* alpha-quartz GeO₂, Ge-site B (BGe), charge 0, spin 1/2, about C1 symmetry, nucleus: Ge with 4 O at 1.73 to 1.78 Å, 1.78 Å from the atom with the most spin: PBEsol on HSE06 geometries (remark: the sign means little, as η is near 1) germanium-73 quadrupole coupling constant (QCC) 4.42 MHz
* Si-O cleavage by aqueous HO₂⁻ (O-O bond preserved) in a SiF₃-OSiH₃ cluster representing SiO₂, 3 additional explicit water molecules, 1 M etchant, associative mechanism: ωB97M-V/SMD//B3LYP-D4 (remark: this method missed its lab check; the change with temperature is unreliable) Δ‡G at 80 °C (greatest increase from the reactants or any preceding local minimum, counting those off the path) 64.3 kJ mol⁻¹, decadic logarithm of the Eyring–Polanyi rate per bond in s⁻¹ at 80 °C with etchant at 1 mol dm⁻³ 3.4
* gas-phase reaction Bi(NEt2)3 + NH3 → Bi(NH2)(NEt2)2 + HNEt2: transition-state theory on PBE0-D3(BJ) (remark: not checked against measurements; the barrier from the reactants' complex may be much higher) base-10 logarithm of the per-molecule reaction rate in s⁻¹ at 200 °C and p(co-reactant) = 100 Pa -3.4, base-10 logarithm of the per-molecule reaction rate in s⁻¹ at 300 °C and p(co-reactant) = 100 Pa -2.5, base-10 logarithm of the per-molecule reaction rate in s⁻¹ at 400 °C and p(co-reactant) = 100 Pa -1.7
* a-GaZnO (Ga:Zn = 2:1), O atom (neighbours Ga at 1.82 Å (which has 4 O), Ga at 1.86 Å (3 O), Zn at 2.00 Å (4 O); 2.72 Å from the defect) at an O vacancy (charge +1; the missing O was bonded to 2 Ga and 1 Zn; nearest metals Ga at 1.9 Å, Zn at 2.3 Å, Ga at 2.4 Å, Ga at 2.9 Å and Ga at 3.3 Å): LAK on r2SCAN geometries (remark: not checked against measurements; a learned potential made the glass; this form is never the stable one in HSE06) ¹⁷O isotropic hyperfine coupling constant -76.0 MHz, ¹⁷O hyperfine principal value (smallest in magnitude) -63.0 MHz, ¹⁷O hyperfine tensor eigenvalue of second-largest magnitude -63.0 MHz, oxygen-17 principal hyperfine parameter A of largest magnitude -101 MHz
* Ge(100)-(2×1), with one SH and one H on each dimer, and every SH on the same side of the row, recoil ejection of Ge(SH) from the surface, center-of-mass impulse on Ge(SH) along the outward normal, with its Ge atom 2.38 Å below the highest atom and 3 Ge-Ge bonds to the substrate, cell area 1.28 nm², T = 0 K: r2SCAN molecular dynamics (remark: not checked against measurements) residual outward E_trans of escaped Ge(SH) (est., E_recoil = 6.926 eV) 0.21 eV, residual outward E_trans of escaped Ge(SH) (est., E_recoil = 7.307 eV) 0.65 eV
* non-crystalline InGaZnO₄, Zn atom (bonded to 4 O; to 5 O without the defect; 2.85 Å from the defect) at interstitial H (charge -1; as a hydroxyl; nearest metals In at 2.4 Å, Zn at 2.5 Å, Ga at 2.6 Å, Zn at 2.9 Å and In at 3.0 Å): LAK on r2SCAN geometries (remark: such values missed their lab check; a learned potential made the glass; the structure isn't a minimum in HSE06; it may ionize in a larger cell; metals trap two of the electrons, and in HSE06 such forms are almost never as stable as charge +1) electric quadrupole interaction constant C_Q(⁶⁷Zn) 20.6 MHz
* layered hexagonal GaN alloyed with Mg and Si (4.17% and 4.17% of the cation sublattice, respectively), flat layers imposed, relaxed lattice parameters and positions (zero stress), one Ga₄₄Mg₂Si₂N₄₈ SQS, no configurational averaging: r2SCAN+rVV10 mean qB(Ga) 1.71 e, mean qB(Mg) 1.71 e, mean qB(Si) 3.12 e, mean qB(N) -1.76 e
* clean Ru(0001) surface, band of the antisymmetric Ru-N stretch of NH2 bonded to two Ru (one mode per cell) at the reacting site after the step NH3 → NH2* + H* (NH3 dissociates at a bond to H), simulation cell of 1.0 nm²: rev-vdW-DF2 (remark: such values missed their lab check in r2SCAN+rVV10; the product may have lower forms) ν̃_harm 342 cm-1
* gaseous Sn(vinyl)2, name: divinyltin: CCSD(T)//ωB97X-D3(BJ) (remark: not checked against measurements) vertical ionization energy 8.22 eV, adiabatic ionization energy 7.84 eV, vertical EA 0.90 eV, adiabatic electron affinity (AEA) 1.05 eV, vertical photodetachment energy of the anion 1.03 eV
* the reaction Mo(OH)* + H* → Mo* + H2O* on Si-terminated tetragonal MoSi2(112): rev-vdW-DF2 (remark: the saddle is only one stage's, and another may be higher; DFT didn't follow the whole path) stretched Mo-O bond length in the TS geometry (bond breaking) 2.11 Å, O-H bond length in the transition state (forming bond) 1.35 Å, magnitude of the TS imaginary frequency with the slab atoms held fixed 1287 cm-1, net adsorbate charge at the transition state from Bader analysis 0.04 e, zero-point energy contribution to the forward activation barrier -0.05 eV
* Al(C2H5)Br2 adsorbed on Al-terminated Al3Ta(110): optB88-vdW//rev-vdW-DF2 (remark: the same calculation in rev-vdW-DF2 missed its lab check) adsorption energy ΔE_ads (exothermic negative) -2.14 eV, formation energy referenced to solid Al and gas-phase HBr, CH₄ and H₂ -3.13 eV
* H loss from CH₂NH* to give CHNH* and H* on Si-terminated C49-TiSi₂(021) (a axis shortest, b axis longest): harmonic transition-state theory on optB88-vdW//rev-vdW-DF2 (remark: the same calculation in rev-vdW-DF2 missed its lab check on barriers) log10 of the backward rate constant in site⁻¹ s⁻¹ at 300 °C and unit coverages 6.5, log10 of the reaction probability per gas-surface collision at 300 °C 0.0